* rutile SnO2 in P42/mnm, Cd on Sn's site, charge +1, spin 3/2, about C1 symmetry, nucleus: Cd with 6 O at 2.11 to 2.31 Å, part of the defect, 2.3 Å from the atom with the most spin: r²SCAN on HSE06 geometries (remark: the isotropic part lacks core polarization) isotropic part of the hyperfine interaction with cadmium-111 202 MHz, b(¹¹¹Cd) [A∥ = a + 2b] 15.2 MHz
* cubic gallium phosphide, Ga-site Cd paired with P-site O (Cd_Ga–O_P), charge -1, spin 1/2, about C3v symmetry, nucleus: Cd with 1 O at 2.43 Å and 3 P at 2.52 Å, part of the defect, 3.49 Å from the atom with the most spin: HSE06 (remark: this charge is never the stable one; probably depends on the cell's size; rough, as it's sensitive to the k-mesh; the isotropic part lacks core polarization) isotropic part of the hyperfine interaction with cadmium-111 -240 MHz, b(¹¹¹Cd) [A∥ = a + 2b] -15.3 MHz
* argutite (germanium dioxide), Ge-site Cd (Cd_Ge), charge 0, spin 1, about D2h symmetry, nucleus: Cd with 6 O at 2.04 to 2.06 Å, part of the defect and with the most spin: DD-PBE0 on HSE06 geometries (remark: the isotropic part lacks core polarization) isotropic part of the hyperfine interaction with cadmium-111 427 MHz, b(¹¹¹Cd) [A∥ = a + 2b] 10.6 MHz
* diamond-cubic germanium, Cd on a lattice site (Cd_Ge), at the measured lattice, charge -1, spin 1/2, about Cs symmetry, nucleus: Cd with 4 Ge at 2.51 to 2.58 Å, part of the defect, 2.58 Å from the atom with the most spin: HSE06 (remark: probably depends on the cell's size; sensitive to the k-mesh; rough, as it's sensitive to the k-mesh; the isotropic part lacks core polarization) isotropic part of the hyperfine interaction with cadmium-111 96.3 MHz, b(¹¹¹Cd) [A∥ = a + 2b] -50.1 MHz